With r2SCAN, we obtain for dihafnium nitride (I4₁/amd) a net magnetic moment of 0.00 μB/atom.

Calculations on a (211)-oriented Ti₃ON₃ surface (Pm-3m) with r2SCAN+rVV10 yield a surface energy of 0.73 J/m2.

With DD-r2SCANH with spin-orbit coupling, we obtain for In₂(CN₂)₃ (R-3c) a calculated band gap of 4.50 eV.

Calculations on Li₁₈Zr₉AsN₁₇ (P3m1) with r2SCAN yield a density of 4.39 g/cm³, an energy above competing phases of 79 meV/atom and a cohesive energy of 4.88 eV/atom.

With r2SCAN, we obtain for a (031)-oriented Co₃AlSi₅ surface (Imm2) (spin-unpolarized) a surface energy of 1.66 J/m2.

With r2SCAN, we obtain for LaScHf₂N₄ (R-3m) a formation energy of -1.95 eV/atom.

With r2SCAN, we obtain for Sr3VO4(AsO4) (R3) an electronic permittivity of 3.37, a lowest optical vibration at Γ of 27 cm⁻¹ and a highest vibration at Γ, with the longitudinal shift of 960 cm⁻¹.

Calculations on AsS3 (P321) with r2SCAN+rVV10, without spin-orbit coupling, averaged at 300 K, over all directions yield a mean hole mass of 1.10 mₑ.

With r2SCAN, we obtain for molybdenum digermanide (P6₂22) a formation energy of -0.05 eV/atom.

With r2SCAN, we obtain for Rh₂AlGe₂ (P-3m1) a density of 8.07 g/cm³, a cohesive energy of 5.00 eV/atom and a states at Fermi level of 0.202 per eV per atom.

With r2SCAN+rVV10, we obtain for AgIn3Sb2Te2 (P-4m2) a bulk modulus of 45 GPa.

Calculations on a (100)-oriented Bi₁₆O₇SF₃₂ surface (P1) with r2SCAN+rVV10 yield a surface energy of 0.49 J/m2.

With r2SCAN+rVV10, we obtain for CsZn₄Ga₅Te₃Se₃S₆ (P1) a net magnetic moment of 0.00 μB/atom.

With r2SCAN, we obtain for the (001) surface of MgMn5O6 (P21) an adsorption energy of whole CH4 in r2SCAN of -0.18 eV.

With the study of a defect in DD-RSH-CAM (with r2SCAN's lattice and size correction), we obtain for interstitial H in MgZnTeSe (P3m1) a defect's donor level by DD-RSH-CAM, below the conduction-band bottom of 1.68 eV, a defect's acceptor level by DD-RSH-CAM, above the valence-band top of 1.10 eV, a defect's deepest level by DD-RSH-CAM, from the nearer band edge of 1.10 eV and a formation energy of interstitial H⁺ at the valence-band top, from H2 gas, by DD-RSH-CAM of 0.95 eV.

With r2SCAN, we obtain for a (110)-oriented ZrSiO surface (Cmcm) a surface energy of 1.10 J/m2.